We ran HSE06-D3(BJ) on r2SCAN+rVV10 geometries on an antiparallel bilayer of CdCl2 on HfSe2 in AbC BaC stacking (sites lettered from the bottom, anions in capitals, strained to a common lattice) (remark: not checked against measurements; sensitive to the layer spacing, which this method didn't relax) and found that its total energy relative to the AbC AcB stacking is 9.38 meV per unit cell.